Computed values

HCl on α-cristobalite SiO2(101) with 4.9 OCH3/nm², molecularly adsorbed at 0.61 per nm² by RPA+rSE@PBEsol//r2SCAN+rVV10 (remark: not checked against measurements) → electronic adsorption energy ΔE_ads, exothermic negative -0.34 eV